When ScInTe2 (space group R3m) is calculated with OFR2 (remark: doubtful: the average over energy may be far from the value at the Fermi level itself, and can even change the other way), the density of states within about 0.4 eV of the Fermi level is 0.235 states/eV per atom.

We ran r2SCAN+D3(BJ) on a phosphorus substitutional on selenium (site 2 of 3) in Hf4S3Se3Te2 (space group Cm, No. 8) (substituted fraction x = 1/6) and found that its density of states within about 0.4 eV of the Fermi level is 0.150 states/eV per atom.

We ran N12 on a neutral vacant phosphorus site in NiYP (space group P63/mmc, No. 194) (36 atoms per supercell) and found that its density of states within about 0.4 eV of the Fermi level is 0.501 states/eV per atom.

We ran TM on a phosphorus substitutional on silicon (site 1 of 8) in GeSi8C (space group R3m, No. 160) (substituted fraction x = 1/32) and found that its density of states within about 0.4 eV of the Fermi level is 0.085 states/eV per atom.

We ran TPSS on ordered Hf0.5Ti0.5C (space group R3m, No. 160) and found that its density of states within about 0.4 eV of the Fermi level is 0.159 states/eV per atom.

We ran hybrid DFT (HSE06) on a platinum substitutional on rhodium in L12 Rh3Nb (8.33% Pt-doped) and found that its density of states within about 0.4 eV of the Fermi level is 0.406 states/eV per atom.

We ran DFT (r2SCAN) on a neutral O interstitial in Ag2IrF6 (space group P-31m) (27-atom cell) and found that its density of states within about 0.4 eV of the Fermi level is 0.404 states/eV per atom, its spin polarisation near the Fermi level is -27.16 %, its net spin moment of the cell is 4.389 μB and its largest spin moment on one atom is 0.695 μB.

When Zr substituting for Sc (site 2 of 2) in LaYSc6 (space group P-6m2) (16.7% Zr) is calculated with DFT (PBEsol), the density of states within about 0.4 eV of the Fermi level is 1.569 states/eV per atom.

When In substituting for Ir in Zr3IrRhAuZn3 (space group P3) (1 in 6) is calculated with N12, the density of states within about 0.4 eV of the Fermi level is 0.613 states/eV per atom.

We ran AM05 on a silver substitutional on platinum in CoPtO2 (space group R-3m, No. 166) (25% Ag-doped) and found that its density of states within about 0.4 eV of the Fermi level is 0.407 states/eV per atom.

We ran DFT-LDA on a tellurium substitutional on arsenic (next to 1 Al and 3 Ga) in Al4Ga2N3As3 (space group P3m1, No. 156) (substituted fraction x = 1/9) and found that its density of states within about 0.4 eV of the Fermi level is 0.120 states/eV per atom.

When Zn3Cu4 (space group I4/mmm, No. 139) is calculated with hybrid DFT (HSE06), the density of states within about 0.4 eV of the Fermi level is 0.210 states/eV per atom.

We ran SOGGA on Sc4AsSb3 (space group Cmmm) and found that its density of states within about 0.4 eV of the Fermi level is 0.221 states/eV per atom.

We ran DFT (PBEsol) on a molybdenum substitutional on zirconium (8-fold site) in Zr5Ge4 (space group P63/mcm, No. 193) (substituted fraction x = 1/20) and found that its density of states within about 0.4 eV of the Fermi level is 0.428 states/eV per atom.

We ran SOGGA on Nb substituting for In (site 1 of 2) in In3Te4 (space group R-3m) (1 in 12) and found that its density of states within about 0.4 eV of the Fermi level is 0.445 states/eV per atom.

We ran r2SCAN+SOC on a gallium substitutional on germanium in Hf2GeSb (space group P63/mmc, No. 194) (substituted fraction x = 1/8) and found that its density of states within about 0.4 eV of the Fermi level is 0.442 states/eV per atom.